Formula & Symmetry & System & Theory & Remark & Result \\
\hline
C2 S1 Zr3 & P63/mmc & neutral C vacancy defect (VC), simulation box of 48 atoms & SOGGA & - & N(E) within ~0.4 eV of E_F 0.275 states/eV per atom \\
Mo2 Ni3 Pt6 W1 & Cmmm & - & EAM (force field) & - & bulk modulus B 190 GPa \\
SrAu2Sn2 & P21/m & (010) surface, 6.9 Å film & DFT (PBEsol) & - & N(E) within ~0.2 eV of E_F 0.555 states/eV per atom \\
Y3Ag3Si2Ge & P-62m & - & r2SCAN meta-GGA & - & calculated band-gap energy 0.0 eV \\
N8 Ti3 Zr5 & Cmm2 & Mo dopant on a Zr site (MoZr) (site 1 of 4), substituted fraction x = 1/10 & r2SCAN meta-GGA & - & substitution energy E_sub 3.0 eV \\
beta-GaSe & P63/mmc & Co dopant on a Se site (CoSe), substituted fraction x = 1/16 & HSE06+D3(BJ) & doubtful: it includes the strain energy of another functional's geometry & substitution energy E_sub 3.5 eV \\
Ru1 Se1 Te1 & P21/c & (100)-oriented surface, thickness t = 12.3 Å & r2SCAN meta-GGA & - & γ_surf 0.8 J/m^2 \\
AlB2N3 & - & sheet & TASK & - & ionisation energy 5.5 eV \\
Cd2SeTe & P3m1 & Bi substituting for Cd (next to 1 Se and 3 Te), 1 in 16 & HSE06 hybrid DFT & - & calculated max. energy gap near E_F 1.092 eV; calculated HOMO-LUMO energy gap ΔE_HL 0.000 eV \\
Zn2Si2PSb2As & C2 & - & PET-MAD-S 1.6+D3(BJ) (machine-learned potential) & - & G_H 38.64 GPa; E_Hill 96.87 GPa; highest Γ-point phonon frequency of the simulation cell 426.6 cm^-1; energy of mixing ΔE_mix (reference states: Zn2Si2PAs3 and Zn2Si2PSb3, both in space group C2) 31.87 meV/atom; Poisson's ratio ν_H in the Hill approximation 0.254; longitudinal sound speed in the polycrystalline material 4.943 km/s \\
Al2 Ca1 O6 Si1 & Cc & Sn dopant on an Al site (SnAl) (6-fold site), substituted fraction x = 1/8 & MVS & doubtful: the moment doesn't fit the electron count, so bands are partly filled on this k-mesh & total spin magnetic moment of the cell 0.864 μB; largest local spin magnetic moment μ_spin 0.269 μB \\
C1 Si3 Sn1 & R3m & neutral Si vacancy defect (VSi) (site 1 of 6), 40-atom cell, chemical potentials of the pure elements & PET-OMAD-S (machine-learned potential) & - & formation energy E_f 2.5 eV \\